First-principles data

When half-Heusler TaRhSn is calculated with r²SCAN, the Pugh ratio (K/G) is 2.37, the longitudinal sound velocity v$_{L}$ is 4.96 km/s, the transverse sound velocity is 2.58 km/s, the average elastic wave velocity v$_{m}$ is 2.89 km/s, the Debye temperature T$_{D}$ is 320 K and the minimal lattice thermal conductivity (k$_{min}$) is 0.78 W/mK.

We ran r2SCAN+rVV10 on orthorhombic C$_{6}$H$_{3}$ClN$_{2}$O$_{4}$ (P2$_{1}$2$_{1}$2$_{1}$) and found that its a-axis hole mass m$_{h}$,a is 1.6 mₑ, its effective mass of holes in the c direction is 2.3 mₑ and its b-axis hole mass m$_{h}$,b is 7.4 mₑ.

When rhombohedral Ta$_{2}$V$_{3}$Cr (R-3m) is calculated with r²SCAN, the enthalpy of formation is -0.14 eV/atom.

When Ni7Sn2SiP2 (I4/mmm) is calculated with r²SCAN, the ε′(633 nm) is -7.8 and the imaginary permittivity ε″ at 633 nm is 22.

We ran r²SCAN on tetragonal La$_{2}$MgAu$_{3}$Al$_{4}$ (P-4m2) and found that its Bader volume averaged over La sites is 23.0 Å3, its Bader volume averaged over Mg sites is 7.0 Å3, its Bader volume averaged over Au sites is 34.9 Å3 and its Bader volume averaged over Al sites is 13.8 Å3.

We ran r2SCAN+rVV10 on Na2Po (Fm-3m) and found that its energy separation ΔE to the next valence band is 0.00 eV.

We ran r²SCAN on monoclinic Mg$_{3}$In$_{4}$Sn (C2/m) and found that its enthalpy of formation is -0.03 eV/atom.

When monoclinic NaAl$_{2}$WO$_{6}$ (C2/c) is calculated with r2SCAN+U, the electron effective mass m$_{n}$* (density of states) is 9.6 mₑ, the N$_{C}$ (300 K) is 7.5e+20 cm⁻³, the spacing of the two lowest conduction bands in the spin channel of the CBM is 0.01 eV, the hole effective mass is 20 mₑ, the m*$_{DOS}$,h is 11 mₑ and the effective density of states for holes at T = 300 K is 9.7e+20 cm⁻³.

When Ce1 F7 K3 (Cm) is calculated with r²SCAN, the a-axis hole mass m$_{h}$,a is 9.6 mₑ and the b-axis hole mass m$_{h}$,b is 9.9 mₑ.

When rhombohedral Ba$_{3}$YRhO$_{6}$ (R-3c) is calculated with r²SCAN, the shear modulus of elasticity is 54.5 GPa, the Young's modulus is 140 GPa, the ν is 0.29, the volumetric mass density is 6.57 g/cc, the bulk modulus B is 109 GPa and the universal anisotropy factor A$_{U}$ is 0.25.

When monoclinic KLiInBr$_{3}$ (P2$_{1}$/m) is calculated with r2SCAN+rVV10 shifted to the HSE06 gap, the RI (long-wavelength limit) is 1.84, the high-frequency dielectric constant is 3.39, the refractive index at a wavelength of 589 nm is 1.91, the optical birefringence (λ → ∞) is 0.045, the birefringence value (Δn) at λ = 589 nm is 0.054 and the constringence is 17.

We ran r²SCAN on Cs2PO3F (Pnma) and found that its V$_{zz}$(P) is 9.86 ×10²¹ V/m², its η$_{Q}$(P) is 0.02, its V$_{zz}$(F) is 15.5 ×10²¹ V/m² and its η$_{Q}$(F) is 0.01.

We ran r²SCAN on tetragonal Sc$_{2}$NbGe$_{2}$ (P4/mbm) and found that its Ge 4p electron count per atom (filled states) is 3.1 and its barycentre of the filled part of the Ge 4p band referenced to the Fermi energy is -2.71 eV.

We ran r²SCAN on monoclinic PdIrO$_{4}$ (P2/m) and found that its minimum iridium–oxygen bond distance d$_{min}$ is 1.92 Å and its minimum palladium–oxygen bond distance d$_{min}$ is 2.00 Å.

We ran r²SCAN on tetragonal TaNb$_{14}$V (P4/mmm) and found that its density of states at the Fermi energy is 1.18 per eV per atom.

When orthorhombic YAgAl (Pnma) is calculated with r²SCAN, the magnitude of the Al quadrupole coupling constant is 7.17 MHz and the highest NQR transition frequency for Al is 2.15 MHz.